Computed values

Calculations on In impurity in trigonal N1 Nb2 in P-31m (rich limits from the elemental reference phases or the onset of spontaneous vacancy formation, neglecting secondary compound phases) with optB86b-vdW on r2SCAN geometries (remark: the same calculation in r2SCAN missed its lab check) yield an equilibrium activation energy of diffusion by Nb vacancies, from its most stable site (Nb-rich) of 6.00 eV and an equilibrium activation energy of diffusion by Nb vacancies, from its most stable site (N-rich) of 4.43 eV.